Task: estimate the PET-MAD-S 1.6 (machine-learned potential) result for LaPtAu₃ in Imm2 (remark: doubtful: the cell and its end members may not have kept one structure).
Answer: formation energy referenced to the I4/mmm phases of LaAu₄ and LaPt₄ 1.588 meV/atom

Q: What does PBEsol+DMFT give for VNbO₄ in I4̄m2?
A: The largest lasting magnetic moment of any d shell in the paramagnetic regime is 1.944 Bohr magnetons and the maximum short-time (τ = 0) d-shell moment is 2.170 Bohr magnetons.

Q: What does rVV10 give for an As-on-S substitution (next to 3 Pt) in Sn₂PtS₂Se₄ in P3m1 (1/8 substitution)?
A: The calculated E_gap (HOMO-LUMO) is 0.000 eV.

Task: estimate the HSE06 result for a slab model of the (100) surface of LuZnSn₂ (≈8 Å thick, Lu → Y substitution at the outermost Lu sites).
Answer: calculated bandgap 0.00 eV

Task: estimate the HSE06 result for the (100) surface of SrO2 in Immm (10.5 Å film).
Answer: γ_surf 0.82 J m-2

Q: What does HSE06+D3(BJ) give for a Ti-on-vanadium substitution in V₂Cl₃Br₃ in P6̄2m (dopant: Ti, 25%)?
A: The total spin moment per cell is 7 Bohr magnetons and the highest spin moment of any atom is 2.040 Bohr magnetons.

Q: What does PET-OMat-S (machine-learned potential) give for a Sb-on-Sn substitution (site 3 of 3) in AuCuSn₂ in P1̄ (1/12 substitution) (remark: doubtful)?
A: The substitutional energy is 0.30 eV.

Q: What does LDA give for a Ta-on-Fe substitution in alpha-FeSi₂ (1/8 substitution)?
A: The D(E) averaged from about 0.4 eV below to about 0.4 eV above EF is 0.503 states/eV per atom.

Task: estimate the r2SCAN result for a La-on-Th substitution (4-fold site) in Th₃N₄ in R3̄m (1/21 substitution).
Answer: lattice constant a 3.869 Å, cell parameter along the c axis 27.56 Å, mean dopant-site bond length (CN = 4) 2.423 Å and change in average atomic volume 0.104 %

Task: estimate the PBEsol result for a CaLa₂Pd₂(101) slab in P4/mbm (12.7 Å slab).
Answer: D(E) averaged from about 0.2 eV below to about 0.2 eV above EF 0.938 states/eV per atom

Q: What does HISS give for an YCu₃Ga₂(101̄0) slab in P6₃/mmc (10.6 Å slab) (remark: doubtful: it includes the strain energy of another functional's geometry)?
A: The γ_surf is 1.58 J m-2.

Task: estimate the PBEsol result for a Ca-on-Ba substitution (14-fold site) in Ba₅Ag₃ in P6₃/mcm (1/20 substitution).
Answer: substitutional energy -0.07 eV

Task: estimate the HSE06 result for Zr₄AuGe in P4/mcc.
Answer: calculated bandgap 0.00 eV

Task: estimate the HSE06 result for a CaY₃Bi₄(110) slab in P2/c (11.2 Å slab) (remark: doubtful).
Answer: D(E) averaged from about 0.2 eV below to about 0.2 eV above EF 0.491 states/eV per atom

Q: What does PBEsol give for MgPb₃S₄ in R3̄m?
A: The ΔHf is -0.75 eV atom⁻¹.

Task: estimate the WC result for the neutral Pt vacancy (site 2 of 5) in MoPt₁₂In₃ in P4/mmm (periodic cell with 32 atoms).
Answer: D(E) averaged from about 0.4 eV below to about 0.4 eV above EF 0.643 states/eV per atom